| compound | symmetry | case | functional | result |
|---|---|---|---|---|
| Hg<sub>2</sub>ZnSeTe<sub>2</sub> | Imm2 | -2.4% uniaxial strain along [100] | LDA | energy difference ΔE with respect to the unstrained lattice 2.752 meV atom⁻¹; σ (uniaxial, tension positive) -1.226 GPa |
| Rh<sub>3</sub>Ir | Pm-3m | +3% uniaxial strain along [001], other dimensions held | PET-OMat-S (machine-learned potential) | energy difference ΔE with respect to the unstrained lattice 16.08 meV atom⁻¹; σ (uniaxial, tension positive) 11.82 GPa |
| YSeI | Pmmn | -2% biaxial strain in the (001) plane | rVV10 | energy difference ΔE with respect to the unstrained lattice 7.088 meV atom⁻¹; average in-plane stress (σ<sub>xx</sub> + σ<sub>yy</sub>)/2 (tensile > 0) -1.614 GPa |
| A15 Ti<sub>3</sub>Pt | - | +1% biaxial strain in the (111) plane | MEAM (force field) | energy difference ΔE with respect to the unstrained lattice 1.587 meV atom⁻¹; average in-plane stress (σ<sub>xx</sub> + σ<sub>yy</sub>)/2 (tensile > 0) 1.529 GPa |
| Ba<sub>2</sub>LaNbO<sub>6</sub> | C2/m | +2% uniaxial strain along [010] | PET-MAD-S 1.6+D3(BJ) (machine-learned potential) | energy difference ΔE with respect to the unstrained lattice 2.657 meV atom⁻¹; σ (uniaxial, tension positive) 2.659 GPa |
| Al<sub>2</sub>Se<sub>5</sub> | C2/m | -3% uniaxial strain along [010], other dimensions held | LDA | energy difference ΔE with respect to the unstrained lattice 7.163 meV atom⁻¹; σ (uniaxial, tension positive) -3.337 GPa |
| Ca<sub>3</sub>Al<sub>2</sub>As<sub>4</sub> | C2/c | +2.4% biaxial strain in the (010) plane, other dimensions held | PET-MAD-S 1.6 (machine-learned potential) | energy difference ΔE with respect to the unstrained lattice 9.585 meV atom⁻¹; average in-plane stress (σ<sub>xx</sub> + σ<sub>yy</sub>)/2 (tensile > 0) 2.432 GPa |
| Cs<sub>2</sub>RbRhCl<sub>6</sub> | Fm-3m | +4.5% shear strain between [110] and [001] | r²SCAN | energy difference ΔE with respect to the unstrained lattice 0.880 meV atom⁻¹; τ<sub>shear</sub> 0.195 GPa |
| ZrSe<sub>2</sub> (zirconium diselenide) | R-3m | +1.5% biaxial strain in the (0001) plane, other dimensions held | LDA | energy difference ΔE with respect to the unstrained lattice 4.640 meV atom⁻¹; average in-plane stress (σ<sub>xx</sub> + σ<sub>yy</sub>)/2 (tensile > 0) 2.019 GPa |
| Nb<sub>6</sub>Cr | C2/m | +0.5% uniaxial strain along [100] | SevenNet-l3i5 (machine-learned potential) | energy difference ΔE with respect to the unstrained lattice 0.086 meV atom⁻¹; σ (uniaxial, tension positive) 0.299 GPa |
| 15R-silicon carbide | R3m | +1.6% biaxial strain in the (11-20) plane, other dimensions held | vdW-DF-C09 | energy difference ΔE with respect to the unstrained lattice 9.357 meV atom⁻¹; average in-plane stress (σ<sub>xx</sub> + σ<sub>yy</sub>)/2 (tensile > 0) 8.524 GPa |
| lonsdaleite germanium | - | -1.2% biaxial strain in the (11-20) plane | SevenNet-l3i5 (machine-learned potential) | energy difference ΔE with respect to the unstrained lattice 2.146 meV atom⁻¹; average in-plane stress (σ<sub>xx</sub> + σ<sub>yy</sub>)/2 (tensile > 0) -1.211 GPa |